Computed values

cubic GaN crystal with 10^15.7 magnesium atoms per cubic centimeter, grown at 800 °C and anion share 1 in a hydrogen ambient of 10^0 bar and subsequently heat-treated at 800 °C | VASP (PBEsol with hybrid band edges) (remark: hydrogen from H2 or its compound with the anion, whichever gives it the lower chemical potential) | EA − EV 0.127 eV
CuGaSe2, doped with 10^16 cm⁻³ Zn and 10^20.4 cm⁻³ Ag, grown at 950 °C with anion share 1 and copper share 1 and 10^−2 bar of hydrogen, annealed at 400 °C | Our DFT code (r2SCAN) | EA − EV 0.0408 eV